- PbCdSeTe (space group R3m), -1.6% axial strain in the [0001] direction: DFT (r2SCAN) min. optical phonon freq. at Γ (imag. as negative) 49.74 cm-1